First-principles data

LiHfRh4Ga2 intermetallic (#123), (113) face by r²SCAN -> surface energy γ 1.95 J m⁻²
Po1 Zn1 (#216), (100) face by r2SCAN+rVV10 -> surface energy γ 0.43 J m⁻²
chalcopyrite CdSiP2, (103) face by r2SCAN+rVV10 -> surface energy γ 1.08 J m⁻²
KHf4Nb2N9 (C2), (101) surface by r²SCAN -> surface energy γ 1.35 J m⁻²
4H-GaAs (P63mc), (10-16) surface by DFT-LDA -> surface energy γ 0.87 J m⁻² [measured: GaAs (F-43m): surface energy 0.76 J/m² ((110) face, fracture surface energy)]
Ta17Zn5 intermetallic (#10), (001) face by r²SCAN -> surface energy γ 1.32 J m⁻²
titanium aluminum germanide TiAl2Ge (#139), (001) face by r²SCAN -> surface energy γ 1.15 J m⁻²
Al2 Cu1 N4 P1 (#31), (110) face by r2SCAN+rVV10 -> surface energy γ 2.05 J m⁻²
Si2C2H (P3m1), (01-17) surface by r2SCAN+rVV10 (remark: may be polar) -> surface energy γ 2.60 J m⁻²
As16 Ga2 In12 Li1 Mg1 Mn1 (#5), (10-1) face by r2SCAN+rVV10 -> surface energy γ 0.71 J m⁻²
barium aluminum niobium oxide Ba2AlNbO6 (#186), (11-20) face by r²SCAN (remark: may be polar) -> surface energy γ 2.08 J m⁻²
LiMgPtGa intermetallic (#186), (0001) face by r2SCAN+rVV10 -> surface energy γ 0.81 J m⁻²
copper oxide Cu17O18 (#2), (001) face by r2SCAN+U+rVV10 -> surface energy γ 0.40 J m⁻²
NiRhPt2 intermetallic (#123), (103) face by r²SCAN -> surface energy γ 2.05 J m⁻²
thorium protactinium phosphide Th2PaP4 (#122), (001) face by r²SCAN -> surface energy γ 1.21 J m⁻²
Pd3Bi (Pmma), (100) surface by r²SCAN -> surface energy γ 0.96 J m⁻²
lead copper oxide PbCu2O4 (#88), (213) face by r2SCAN+U+rVV10 -> surface energy γ 1.40 J m⁻²
Pu2C3-type Y2C3, (110) face by r2SCAN+rVV10 -> surface energy γ 1.33 J m⁻²
Pd3Ga2Sn4 intermetallic (#164), (10-12) face by r²SCAN -> surface energy γ 0.65 J m⁻²
Cu2S3 (P3m1), (0001) surface by r²SCAN -> surface energy γ 0.34 J m⁻²
tantalum tungsten carbide TaW3C4 (#187), (10-10) face by r²SCAN -> surface energy γ 3.51 J m⁻²
lutetium oxide Lu8O11 (#2), (-131) face by r²SCAN -> surface energy γ 1.07 J m⁻²
NaFe4Pt2 intermetallic (#136), (110) face by r²SCAN -> surface energy γ 1.25 J m⁻²
Pt8Ag intermetallic (#162), (10-10) face by r²SCAN -> surface energy γ 1.80 J m⁻²
potassium indium aluminum telluride K3In2AlTe6 (#140), (213) face by r2SCAN+rVV10 -> surface energy γ 0.37 J m⁻²
HfTi2Si6 (Cmcm), (132) surface by r²SCAN -> surface energy γ 1.66 J m⁻²
Ag1 Ba3 Cd1 F3 S3 (#21), (201) face by r²SCAN -> surface energy γ 0.55 J m⁻²
Pd6In2B (P63mc), (10-12) surface by GGA-PBEsol -> surface energy γ 1.63 J m⁻²
barium aluminum sulfide Ba3Al12S20 (#31), (101) face by r²SCAN -> surface energy γ 0.54 J m⁻²
Ta8Re4Au3 intermetallic (#139), (001) face by r²SCAN -> surface energy γ 1.51 J m⁻²
sodium strontium niobium oxide Na3SrNb4O12 (#105), (211) face by r²SCAN -> surface energy γ 1.30 J m⁻²
barium germanide BaGe3 (#194), (11-22) face by r2SCAN+rVV10 -> surface energy γ 0.57 J m⁻²